| Formula | Symmetry | System | Method | Remark | Result | measured |
|---|---|---|---|---|---|---|
| MgCa2F6 | P-31m | - | RPA@r2SCAN | - | formation enthalpy -3.93 eV/atom | - |
| B2 CoFe | Pm-3m | -2.4% biaxial strain in the (110) plane | PBEsol+DMFT | - | computed bandgap energy 0.00 eV | unstrained CoFe (phase not stated): band gap = 0 eV (metallic, no gap) |
| Zr2ScAl9 | P-3m1, no. 164 | - | LDA | - | computed bandgap energy 0.00 eV | - |
| TiSi3C4 | P3m1, no. 156 | at 7.5 gigapascals | r²SCAN | - | lattice parameter along the a axis 3.091 Å; length of lattice vector c 10.29 Å; calculated density 3.515 g/cc; mean nearest-neighbor separation 1.885 Å; minimum first-shell coordination distance d_min of Si 1.858 Å; longest Si bond length in the first coordination shell 1.886 Å | - |
| ZrSn2S5Se | P3m1, no. 156 | +0.8% biaxial strain parallel to (0001) | rVV10 | without LO-TO splitting | maximum zone-center phonon frequency (no LO-TO splitting) 321 1/cm | - |
| CuGeP2 | I-42d, no. 122 | +1% biaxial strain parallel to (001) | r²SCAN | - | mean atomic volume 18.7 Å³/atom | - |
| AuCd | R-3m, no. 166 | - | SCAN+rVV10 | doubtful | average Fermi velocity 12.01 10⁵ m/s | - |
| Zr4CO3 | P2/m, no. 10 | - | GGA-PBEsol | - | lowest ω_opt(Γ) (< 0 if imaginary) 144.1 1/cm; λep 0.386; mean free path le of conduction electrons at room temperature 6.182 nm | - |